| Compound | System | Functional | Remark | Energy of the initial state relative to the neutral dangling bond alone and NH3 in the gas [eV] |
|---|---|---|---|---|
| Ge dangling bond (back-bonds to two Ge and one Si) near the interface of SiO₂ on strain-relaxed Si₀.₂₅Ge₀.₇₅(001) | 0.5 Å into the Si0.25Ge0.75 from interface 2, total charge 0, reaction: Ge• + NH3 → Ge-NH2 + H | r²SCAN+rVV10 | one path at one site in one model; the bonds that change differ from those named; the released atom ends up bonded, not free; the reactants have a lower arrangement; not checked against measurements | -0.38 |